r²SCAN run on hexagonal BaAl2O4 [P63] finished: LTC in the direction of easiest heat flow at 300 K from the phonon Boltzmann equation at the r2SCAN level = 2.25 W/(m·K)
HSE run on Sr2Hf7O16 [R-3] finished: lattice thermal conductivity (LTC) along the highest-LTC direction, HSE06-BTE, 300 K = 6.29 W/(m·K)
HSE run on CaZn3Te4 [I-42m] finished: formation energy from the elements = -0.81 eV/atom
r2SCAN+rVV10 run on beta-Ti3Au [Pm-3n] finished: G-modulus = 79 GPa, modulus of elasticity in tension = 202 GPa
HSEsol run on K2CuNbS4 [Fddd] (remark: without LO-TO splitting) finished: top zone-centre optical mode = 468 cm^-1
HSE run on La4Si3 [I-43d] finished: computed E_gap = 0.00 eV
HSE06, on the structure from r2SCAN, of the electrons alone, at long wavelengths run on BaY2F8 [C2/m] finished: HSE06 birefringence = 0.025, refractive index from the HSE06 hybrid functional = 1.540; vs lab value: refractive index 1.51 (monoclinic, at 1000 nm, average over directions)
r²SCAN run on Heusler Co2MnGa [Fm-3m] finished: bandwidth of hyperbolic dispersion = 0.00 eV, metric chroma (C*) = 6, CIE L* = 76, a* (redness/greenness) = 0.00, yellowness (b*) = -6, smallest eigenvalue of the plasma frequency tensor = 3.28 eV
Boltzmann equation in r2SCAN+rVV10 run on Ag2CuAsS4 [Pc], temperature: 300 finished: directionally averaged lattice thermal conductivity κL at 300 K from the r2SCAN phonon BTE = 0.42 W/(m·K), 300 K lattice thermal conductivity (LTC) in the lowest-κ direction from r2SCAN Boltzmann transport calculations = 0.34 W/(m·K), κL,max/κL,min at 300 K (r2SCAN, BTE) = 1.33, mean fractional phonon linewidth ⟨Γ/ω⟩ at T = 300 K from vdW-corrected r²SCAN = 6.4 %
r2SCAN+DMFT at 600 K with a fixed double counting run on Sc3CoGa5 [Amm2] (remark: with mostly assumed scattering) finished: electronic contribution to the thermal conductivity of the paramagnetic phase at 600 K (DMFT) = 12.2 W/(m·K)
r2SCAN+rVV10 run on BiAs [R3m] finished: formation energy from the elements = -0.05 eV/atom
AMSET without the carriers' screening of phonons (r2SCAN's bands fitted to HSE06's, with spin-orbit coupling) run on KLiTe [P4/nmm] finished: POP share of the total hole scattering rate at 600 K (pure crystal) = 98 %, AMSET peak σS² along the most favorable axis divided by σS² along the least favorable axis at equal p-type doping and 600 K = 5.2, maximum p-type power factor along the best axis at 600 K from AMSET = 3.2 μW/(cm K²), hole conductivity σp from AMSET (10¹⁹ holes/cm³, 600 K) = 5 S/cm, AMSET-calculated mobility at 600 K for a hole concentration of 10¹⁹ cm⁻³ = 3 cm²/Vs
r²SCAN run on Ta3Cu [P4/mmm] finished: bulk modulus B = 195 GPa
r²SCAN run on Ag2HgGeS4 [Pc], (011) facet finished: surface formation energy = 0.23 J m⁻²
DD-RSH-CAM with spin-orbit coupling run on pyrochlore Lu2Ti2O7 finished: computed E_gap = 5.33 eV
r²SCAN run on CdIn10S16 [P-4m2], non-spin-polarized finished: mass density = 4.63 g cm⁻³, cohesive energy = 3.45 eV/atom
HSE run on CaBi2Te4 [R-3m] finished: computed lowest direct bandgap = 1.24 eV
HSE06+D3 run on CuGePS [R3m] finished: atomic volume = 18.2 Å3/atom
Boltzmann equation in r2SCAN run on LiAlSi [F-43m] finished: off-diagonal share of the lattice thermal conductivity at 300 K from r2SCAN Boltzmann transport = 0.62 %, κL,max/κL,min at 300 K (r2SCAN, BTE) = 1.00, 300 K lattice thermal conductivity (LTC) in the lowest-κ direction from r2SCAN Boltzmann transport calculations = 21.00 W/(m·K), average relative linewidth ⟨Γ/ω⟩ at 300 K from the r2SCAN phonon Boltzmann equation = 0.71 %, directionally averaged lattice thermal conductivity κL at 300 K from the r2SCAN phonon BTE = 21.00 W/(m·K)
r²SCAN run on Mg4TeSe3 [Pmn21] finished: total magnetic moment per atom = 0.00 Bohr magnetons per atom
r²SCAN run on Al8Si [I4/mmm] finished: G-modulus = 37 GPa, modulus of elasticity in tension = 99 GPa
r2SCAN+rVV10 run on La(CO3)F [P-62m] finished: mass density = 4.90 g cm⁻³, signed distance to the hull of all other phases (positive above) = -42 meV/atom, cohesive energy = 6.54 eV/atom
Boltzmann equation in r2SCAN, with Ba's mass set to 1 run on BaW2O6 [Cmcm], temperature: 300, mass of: Ba, mass: 1.0 finished: mean phonon Γ/ω at 300 K (r2SCAN BTE, atomic mass of one species altered) = 0.94 %, share of κ_lat due to interband phonon tunnelling at 300 K (r2SCAN, Boltzmann equation, mass substitution on one element) = 1.22 %, 4-phonon to total scattering rate ratio τ_4ph⁻¹/τ_tot⁻¹ for heat-carrying modes with one element's mass rescaled (phonon BTE, r2SCAN, 300 K) = 3.6 %, κ-weighted median phonon MFP at 300 K with mass substitution on one element (Boltzmann transport, r2SCAN meta-GGA) = 54.2 nm
HSE run on SrVTeO6 [P312] finished: κ-weighted median phonon MFP (HSE06, BTE, 300 K) = 20.2 nm, HSE06-BTE ratio of four-phonon to total scattering for heat-conducting modes at T = 300 K = 4.3 %